{"compound": "Sc2Hf3Pt3C", "space_group": "P63/mcm", "method": "DFT (r2SCAN)", "volume [Å³ per atom]": 17.1}
{"compound": "manganese dioxide", "space_group": "Fd3̄m, No. 227", "method": "r2SCANh", "calculated least direct gap [eV]": 3.43, "density [g/cm³]": 4.52, "experiment": "MnO2 (phase not stated): density 5026 kg/m³ (298 K); MnO2 (pyrolusite, P42/mnm): band gap 0.25 eV"}
{"compound": "LaBi₂O₄Cl", "space_group": "P4/mmm, No. 123", "method": "r2SCAN+rVV10", "bulk modulus [GPa]": 76}
{"compound": "lithium hexafluorohafnate", "space_group": "P3̄1m, No. 162", "method": "DFT (r2SCAN)", "density [g/cm³]": 5.20, "energy above competing phases [meV/atom]": -15, "cohesive energy [eV/atom]": 5.36}
{"compound": "magnesium indium selenide", "space_group": "R3̄m, No. 166", "system": "gap: G0W0, wavelength: 589, thickness: 500", "method": "an independent-particle absorption spectrum (r2SCAN, shifted to G0W0's gap)", "calculated height of the onset of absorption above the band gap [eV]": 0.18, "refractive index at 589 nm": 2.59, "birefringence at 589 nm": 0.264}
{"compound": "CsCdAs", "space_group": "P6₃/mmc, No. 194", "system": "start: r²SCAN", "method": "GW (G0W0@r2SCAN)", "calculated band gap [eV]": 0.45}
{"compound": "trisodium phosphate", "space_group": "Fm3̄m, No. 225", "method": "DFT (r2SCAN)", "volume [Å³ per atom]": 14.8}
{"compound": "LuAgSe2", "space_group": "R-3m", "method": "r2SCAN+rVV10", "calculated band gap [eV]": 1.97}
{"compound": "LiNiVF6", "space_group": "P42nm", "method": "DFT (r2SCAN)", "formation energy [eV per atom]": -2.94}
{"compound": "ZnAl2Se4", "space_group": "Pmm2", "method": "HSEsol", "formation energy [eV per atom]": -0.93}
{"compound": "TiNb4", "space_group": "I4/m", "method": "DFT (PBEsol)", "formation energy [eV per atom]": 0.02}
{"compound": "SrEuMgWO6", "space_group": "F-43m", "method": "DFT (r2SCAN)", "largest atomic moment [μB]": 6.76, "magnetisation [T]": 0.66, "lead of parallel spins over the best other order [meV per magnetic atom]": 4}
{"compound": "CaPd₃O₄", "space_group": "Pm3̄n, No. 223", "method": "DFT (PBE)", "formation energy [eV per atom]": -1.17}
{"compound": "LiSrAs", "space_group": "P6̄m2, No. 187", "method": "DFT (r2SCAN)", "formation energy [eV per atom]": -1.12}
{"compound": "KBiHfS₄", "space_group": "Pmma, No. 51", "method": "DFT (r2SCAN)", "volume [Å³ per atom]": 29.0}
{"compound": "Ba2MnFeO6", "space_group": "Cc", "method": "r2SCAN+U", "volume [Å³ per atom]": 13.0}
{"compound": "NaPbF₃", "space_group": "Cmcm, No. 63", "method": "r2SCAN+rVV10", "calculated band gap [eV]": 4.23}
{"compound": "Ba₂ZrSe₄", "space_group": "I4/mmm, No. 139", "method": "r2SCAN+rVV10", "volume [Å³ per atom]": 31.2}
{"compound": "post-perovskite magnesium metasilicate", "method": "r2SCAN0", "calculated band gap [eV]": 8.72, "experiment": "MgSiO3 (enstatite, Pbca): band gap 8.8 eV (300 K, normal-incidence specular reflectance)"}
{"compound": "scandium arsenate", "space_group": "P2/c, No. 13", "method": "hybrid DFT (HSE06)", "calculated band gap [eV]": 4.55}
{"compound": "LiCeNi₄As₄", "space_group": "Pmma, No. 51", "method": "DFT (r2SCAN)", "density [g/cm³]": 7.10, "energy above competing phases [meV/atom]": 58, "cohesive energy [eV/atom]": 4.19, "states at Fermi level [per eV per atom]": 0.56}
{"compound": "Eu₃Pb", "space_group": "Pm3̄m, No. 221", "method": "DFT (r2SCAN)", "shear modulus [GPa]": 21.4, "Young's modulus [GPa]": 51}
{"compound": "DyRhIn5", "space_group": "P4/mmm", "method": "DFT (r2SCAN)", "density [g/cm³]": 8.76, "energy above competing phases [meV/atom]": -24, "states at Fermi level [per eV per atom]": 0.33}
{"compound": "diamond cubic silicon", "method": "DFT (PBE)", "bulk modulus [GPa]": 89, "experiment": "bulk modulus 99 GPa (diamond)"}